{"formula": "Fm-3m NaCl(110) on F-43m SiGe(110), fit 2", "xc": "r2SCAN+rVV10 with HSE06 band edges", "hole barrier from NaCl into SiGe [eV]": -4.01, "electron barrier from SiGe into NaCl [eV]": 1.66}
{"formula": "Cmcm SrSn(001) on R-3m BaGeF6(11-20)", "xc": "r2SCAN+rVV10 with HSE06 band edges", "remark": "this method failed a lab check: a barrier's change between two metals on one substrate", "n-type Schottky barrier height [eV]": 0.853, "p-type Schottky barrier height [eV]": 7.70}
{"formula": "monolayer WSi₂N₄ supported on TiS₂", "xc": "r2SCAN+rVV10 with HSE06 band edges", "remark": "this method failed a lab check: a barrier's change between two contacts, against spectra", "n-type Schottky barrier height [eV]": 2.35, "p-type Schottky barrier height [eV]": 0.347}
{"formula": "InSb(110) [F4̄3m] grown on RbLaO₂(101̄4) [R3̄m]", "xc": "r2SCAN+rVV10 with HSE06 band edges", "hole barrier from InSb into RbLaO₂ [eV]": 1.94, "electron barrier from RbLaO₂ into InSb [eV]": -2.71}
{"formula": "Pnma HfSi(110) on Fd-3m C(100), fit 3", "xc": "r2SCAN+rVV10 with HSE06 band edges", "remark": "this method failed a lab check: a barrier's change between two metals on one substrate", "n-type Schottky barrier height [eV]": 3.50, "p-type Schottky barrier height [eV]": 1.81}
{"formula": "MgO(100) [Fm3̄m] grown on PbS(100) [Fm3̄m], fit 2", "xc": "r2SCAN+rVV10 with HSE06 band edges", "hole barrier from MgO into PbS [eV]": -2.23, "electron barrier from PbS into MgO [eV]": 4.02}
{"formula": "tetragonal Ti₄Ga₂N", "sg": "P4/mmm, No. 123", "case": "partner: MgO(001)", "xc": "DFT-PBEsol", "work of adhesion to MgO(001) (PBEsol) [J/m^2]": 2.12}
{"formula": "cubic Hf₂ReZn", "sg": "Fm3̄m, No. 225", "xc": "DFT-r2SCAN", "K_0 [GPa]": 170}
{"formula": "Ge(110) [Fd3̄m]/Sr₃GeO(100) [Pnma]", "xc": "r2SCAN+rVV10", "ideal work of separation (W_sep) [J/m^2]": 1.62, "shortest interatomic distance across the interface [Å]": 2.34, "dipole potential step across the interface [eV]": 2.58}
{"formula": "Ga₂O₃(0001) [R3̄c]/InAs(111)A [F4̄3m]", "xc": "r2SCAN+rVV10", "ideal work of separation (W_sep) [J/m^2]": 0.973, "shortest interatomic distance across the interface [Å]": 2.35, "dipole potential step across the interface [eV]": 0.0592}
{"formula": "GdGaO₃(001) [Pnma]/Cu₂GeSe₃(010) [Cc]", "xc": "r2SCAN+rVV10", "ideal work of separation (W_sep) [J/m^2]": 1.25, "shortest interatomic distance across the interface [Å]": 1.86, "dipole potential step across the interface [eV]": -1.42}
{"formula": "tetragonal Ta₂Ga", "sg": "I4/mmm, No. 139", "xc": "DFT-r2SCAN", "density [g/cc]": 14.06, "atomisation energy per atom [eV/atom]": 6.41, "density of states at the Fermi level [per eV per atom]": 0.674}
{"formula": "NbC(100) [Fm3̄m]/Zr₂Se(100) [Pnnm]", "xc": "r2SCAN+rVV10", "ideal work of separation (W_sep) [J/m^2]": 1.47, "shortest interatomic distance across the interface [Å]": 2.24, "contact potential difference Φ(NbC) − Φ(Zr₂Se) [eV]": -0.169}
{"formula": "ZnS(110) [F4̄3m] with a RhSi(110) [P2₁3] overlayer", "xc": "r2SCAN+rVV10 with HSE06 band edges", "remark": "this method failed a lab check: a barrier's change between two metals on one substrate", "n-type Schottky barrier height [eV]": 1.48, "p-type Schottky barrier height [eV]": 1.92}
{"formula": "Al₂O₃(100) [C2/m]/BaS(100) [Fm3̄m]", "xc": "r2SCAN+rVV10", "ideal work of separation (W_sep) [J/m^2]": 0.434, "shortest interatomic distance across the interface [Å]": 2.51, "dipole potential step across the interface [eV]": 0.364}
{"formula": "V₂AlC(0001) [P6₃/mmc]/MgO(100) [Fm3̄m], fit 2", "xc": "r2SCAN+rVV10", "shortest interatomic distance across the interface [Å]": 2.41, "dipole potential step across the interface [eV]": 2.75}
{"formula": "Mo₂C(101) [Pbcn]/Y₃Ge₅(010) [Fdd2]", "xc": "r2SCAN+rVV10", "ideal work of separation (W_sep) [J/m^2]": 3.19, "shortest interatomic distance across the interface [Å]": 2.47, "contact potential difference Φ(Mo₂C) − Φ(Y₃Ge₅) [eV]": 0.0332}
{"formula": "SrSe(100) [Fm3̄m]/Mg₂Ge(110) [Fm3̄m]", "xc": "r2SCAN+rVV10", "ideal work of separation (W_sep) [J/m^2]": 0.872, "shortest interatomic distance across the interface [Å]": 2.83, "dipole potential step across the interface [eV]": -1.74}
{"formula": "MgO(100) [Fm3̄m]/InGaSb₂(100) [P4̄m2] [zincblende (110)], fit 2", "xc": "r2SCAN+rVV10", "ideal work of separation (W_sep) [J/m^2]": 0.275, "shortest interatomic distance across the interface [Å]": 3.30, "dipole potential step across the interface [eV]": -0.180}
{"formula": "tetragonal MgV₃O₄", "sg": "I4/mmm, No. 139", "xc": "DFT-r2SCAN", "shear modulus G [GPa]": 100, "elastic modulus [GPa]": 256}
{"formula": "monolayer GaTe supported on Sb(011̄2)", "xc": "r2SCAN+rVV10 with HSE06 band edges", "remark": "this method failed a lab check: a barrier's change between two contacts, against spectra", "n-type Schottky barrier height [eV]": 0.726, "p-type Schottky barrier height [eV]": 1.40}
{"formula": "tetragonal ZnGa₂GeP₄(110) surface", "sg": "I4̄, No. 82", "xc": "DFT-r2SCAN", "γ_surf [J/m^2]": 1.07}
{"formula": "LaOF(100) [P4/nmm]/ZrO₂(110) [Fm3̄m]", "xc": "r2SCAN+rVV10", "ideal work of separation (W_sep) [J/m^2]": 1.36, "shortest interatomic distance across the interface [Å]": 2.11, "dipole potential step across the interface [eV]": -1.28}
{"formula": "Ge(100) [Fd3̄m] with an Au(100) [Fm3̄m] overlayer", "xc": "r2SCAN+rVV10 with HSE06 band edges", "remark": "this method failed a lab check: a barrier's change between two metals on one substrate", "n-type Schottky barrier height [eV]": 0.639, "p-type Schottky barrier height [eV]": 0.0321, "experiment": "Au on Ge: Schottky barrier for electrons 0.58 eV (n-type, current-voltage), Schottky barrier for holes 0.07 eV (Fermi level above valence maximum at interface, from Schottky barrier data)"}